Formula & Symmetry & Theory & Remark & ΔE_f [eV/atom] \\
\hline
YInAl2N4 & I-4 & DFT (LDA) & - & -1.26 \\
AlRhPdZn intermetallic & No. 216 & optB88-vdW & - & -0.74 \\
SrCaZr2O6 & Imm2 & DFT (PBEsol) & - & -3.36 \\
S3SeSr4 & No. 221 & PET-MAD-S 1.6+D3(BJ) (machine-learned potential) & - & -2.55 \\
Zn2AgB (zinc silver boride) & No. 160 & PET-OMat-S (machine-learned potential) & - & 0.48 \\
AsBa2La2P & No. 74 & DFT (PBEsol) & - & -0.88 \\
KPS2 & No. 164 & SCAN & - & -0.46 \\
Zr2CuAl intermetallic & No. 47 & DFT (LDA) & - & -0.28 \\
Hf3ScTi4Sb4 & I4mm & hybrid DFT (HSE06) & - & -0.68 \\
Cu3Au3Ga2 intermetallic & No. 69 & DFT (PBEsol) & - & -0.09 \\
scandium sesquitelluride & No. 11 & SCAN & doubtful: it includes the strain energy of another functional's geometry & -1.36 \\
Hg2SSe & P-4m2 & DFT (r2SCAN) & - & -0.24 \\
RhPtAl2 intermetallic & No. 139 & WC & doubtful: it includes the strain energy of another functional's geometry & -1.02 \\
HfCo4Pt intermetallic & No. 216 & LAK & doubtful: it includes the strain energy of another functional's geometry & -0.32 \\
NaCaIrH6 & F-43m & N12 & - & -0.41 \\
WPt2Cu intermetallic & No. 47 & optB88-vdW & doubtful: it includes the strain energy of another functional's geometry & -0.18 \\